Compound & System & Functional & Remark & E$_{B}$(Al 2p3/2) (adsorbate-free surface E$_{vac}$ = 0, calibrated to one experimental line) [eV] \\
\hline
bare amorphous Al$_{2}$O$_{3}$ substrate & surface Al atom (bonded to 3 O, and to F of the adsorbate; 0.6 Å below the adsorbate-free surface's top heavy atom) beside reacted HF (split into F (on Al) and H (on O)), adsorbed at a surface density of 0.90 × 10¹⁴ per cm² & PBEsol ΔSCF on r2SCAN+rVV10 geometries & its lab check passed, but had no case like this; one small patch, and a learned potential made the glass; its calibration, in a metal, may not carry over; other products may be lower & 80.26 \\